First-principles data

## cubic NdMg<sub>2</sub> (111)/TiSi<sub>2</sub> (001) [Fddd] interface
r2SCAN+rVV10 results
interface separation energy: 2.62 J m-2
shortest nearest-neighbor distance across the interface: 2.72 Å
CPD: -0.34 eV